Simulation summary

compound & symmetry & case & theory & result \\
\hline
trigonal Hf$_{2}$GeO$_{6}$ & P-3m1 & - & PBEsol & density 9.516 g/cm³; mean distance to the nearest neighbour 2.101 Å; lattice constant a 3.516 Å; lattice constant c 8.568 Å; mean distance from the Ge site to its 8 nearest neighbours 2.092 Å \\
monoclinic Mg$_{2}$GeSiN$_{4}$ & Pc & uniaxial [001] strain of +0.75% & SevenNet-l3i5 (machine-learned potential) & volume 11.5 Å³ per atom \\